At the PBE level, BaAlGeH [P3m1, no. 156] (uniaxial [0001] strain of -1.6%) shows a calculated minimum direct band gap of 1.140 eV.